Simulation summary

With WC, we obtain for rhombohedral InBiS2 (space group R-3m, rhombohedral) an electronic density of states near the Fermi level (within about 0.2 eV) of 0.143 states/eV per atom.